Computed values

Formula; Symmetry; Functional; DOS within ~0.2 eV of EF [states/eV per atom]
Ir3Ni7; C2/m; v2-sregTM; 1.697